Computed values

PET-OMat-S (machine-learned potential) predicts that Nb3C in Cmcm has a min. optical phonon freq. at Γ (imag. as negative) of 118.5 cm^-1.
DFT-r2SCAN predicts that ScRbTe2 in R-3m, no. 166 has a min. optical phonon freq. at Γ (imag. as negative) of 67.89 cm^-1.
MACE-MPA-0 (machine-learned potential) gives MoTiAs in P-62m, no. 189 a min. optical phonon freq. at Γ (imag. as negative) of 105.3 cm^-1.
rVV10 predicts that C8H6O4 in P-1, no. 2 (at 1 GPa) has a min. optical phonon freq. at Γ (imag. as negative) of 69.98 cm^-1.
PET-MAD-S 1.6 (machine-learned potential) predicts that Li2InGa4 in C2/m (remark: doubtful: it relaxed to a cell whose proportions differ from the given one's by over 8%) has a min. optical phonon freq. at Γ (imag. as negative) of 22.47 cm^-1.
PET-OMat-S (machine-learned potential) gives Mo4V5CrCo2 in C2/m a min. optical phonon freq. at Γ (imag. as negative) of 75.37 cm^-1.
PET-OMAD-S (machine-learned potential) predicts that BAl6P2As5 in Imm2 has a min. optical phonon freq. at Γ (imag. as negative) of 55.54 cm^-1.
DFT-PBEsol predicts that In2GaFe3 in P4/mmm, no. 123 has a min. optical phonon freq. at Γ (imag. as negative) of 91.79 cm^-1.
DFT-HSE06 predicts that CuBaO2 in Cmmm, no. 65 has a min. optical phonon freq. at Γ (imag. as negative) of -199.9 cm^-1.
In experiments on unstrained RbF (Fm-3m), the electronic permittivity is 1.93 (square of refractive index). In experiments on unstrained RbF (cubic, Fm-3m), the refractive index is 1.396 (at 589 nm). DFT-PBEsol predicts that rock-salt RbF (under uniaxial strain of +2% in the [001] direction) has a min. optical phonon freq. at Γ (imag. as negative) of 122.2 cm^-1, an orientationally averaged electronic relative permittivity εr,∞ of 2.131, a direction-averaged n(0) of 1.460 and a birefringence Δn (ne − no) of -0.004.
rVV10 predicts that CO2 phase I (at 1 GPa) has a min. optical phonon freq. at Γ (imag. as negative) of 84.67 cm^-1.
PET-MAD-S 1.6 (machine-learned potential) predicts that SnZnCl6 in R-3, no. 148 has a min. optical phonon freq. at Γ (imag. as negative) of 62.69 cm^-1.